Calculated properties

CrFe$_2$Ru [I4/mmm, No. 139] by PET-OMat-S (machine-learned potential) -> heat of formation 0.09 eV per atom
Ca$_4$Ir$_4$Ga$_2$SiGe [I4mm, No. 107] by r2SCAN meta-GGA -> heat of formation -0.76 eV per atom